Calculated properties

Ni$_5$Rh$_5$Ir$_2$ (space group C2/m, no. 12)
functional: r2SCAN
average QTAIM atomic volume of Ni: 10.1 Å3
average QTAIM atomic volume of Rh: 13.9 Å3
average QTAIM atomic volume of Ir: 15.7 Å3

SrRh2SnAs (space group P4/nmm)
functional: r2SCAN
N(E$_F$) with SOC: 0.65 per eV per atom

La$_2$Pt$_4$AsP$_3$ (space group P-4m2, no. 115)
functional: r2SCAN
L* (CIELAB colour): 72
a* (CIELAB colour): 1
b* value: 0.00
chroma C*: 1

Na$_6$BaHg$_2$ (space group P4/mmm, no. 123)
functional: r2SCAN
electric field gradient V$_{zz}$ at Ba: 3.19 ×10²¹ V/m²
EFG asymmetry (Ba): 0.00
absolute value of the nuclear quadrupole coupling constant of barium: 18.2 MHz
highest Ba NQR frequency: 9.11 MHz

Y3Au2In (space group P4/mmm)
functional: r2SCAN
remark: metallic, and in good metals electrons carry most of the heat
bulk/shear modulus ratio: 2.41
compressional wave velocity: 3.77 km/s
transverse sound velocity: 1.95 km/s
mean sound speed: 2.18 km/s
characteristic Debye temperature Θ: 224 K
minimum lattice contribution to the thermal conductivity: 0.51 W/(m K)

HoPdSn (space group Pnma, no. 62)
functional: r2SCAN
imaginary part of the interband dielectric function at 0.5 eV: 32
imaginary part of the interband dielectric function at 0.75 eV: 18
imaginary part of the interband dielectric function at 1 eV: 18
imaginary part of the interband dielectric function at 1.25 eV: 19
imaginary part of the interband dielectric function at 1.5 eV: 17
imaginary part of the interband dielectric function at 2 eV: 13

Ce5CuSn3 (space group P63/mcm)
functional: r2SCAN
total spin magnetic moment with spin-orbit coupling: 6.98 μB per formula unit

Sc$_5$InAl$_2$ (space group I4/mcm, no. 140)
functional: r2SCAN
magnetization M: 0.1 μB per atom

Ca$_2$CuZn$_4$Si$_3$ (space group P-4m2, no. 115)
functional: r2SCAN
Ca-3d N(E$_F$) per eV per Ca atom: 0.27
Cu-3d N(E$_F$) per eV per Cu atom: 0.080
Zn-3d N(E$_F$) per eV per Zn atom: 0.012
Si-3p N(E$_F$) per eV per Si atom: 0.30

AgInSn (space group Ima2)
functional: r2SCAN
bulk elastic modulus: 62 GPa

orthorhombic ErMnO$_3$
functional: r2SCAN+U
magnetic moment at the manganese sites with 4f moments omitted: 3.34 Bohr magnetons

TiGa$_2$ (space group I4$_1$/amd, no. 141)
functional: r2SCAN
unscreened plasma frequency: 3.47 eV
root-mean-square Fermi velocity: 4.89 ×10⁵ m/s
ρ$_0$ × λ: 20.9 ×10⁻¹⁶ Ω m²
minimum plasma frequency: 2.93 eV
ω$_p$,max: 3.71 eV
product of resistivity and electron mean free path along the most favourable axis: 17.9 ×10⁻¹⁶ Ω m²